Calculated properties

Task: estimate the r²SCAN result for the (100) face of trirutile MgBi2O6 (film thickness 7.3 Å).
Answer: ⟨dNN⟩ 2.041 angstrom, distance between the top and bottom atomic planes of the slab 6.980 angstrom and min. internuclear distance 1.976 angstrom

Task: estimate the GGA-PBEsol result for the (11-20) face of anti-CdI2-type Ta2C (film thickness 4.6 Å).
Answer: ⟨dNN⟩ 2.099 angstrom, distance between the top and bottom atomic planes of the slab 3.006 angstrom and min. internuclear distance 2.070 angstrom